Y2AuAs (space group Cmcm, no. 63) / r²SCAN / bulk modulus: 84 GPa
CaMg4Ag2 (space group P42/mnm, no. 136) / r²SCAN / bulk modulus: 46 GPa
HfZr2N3 (space group Immm) / r²SCAN / bulk modulus: 269 GPa
Fe5Ir3 (space group Cmmm) / r²SCAN / bulk modulus: 237 GPa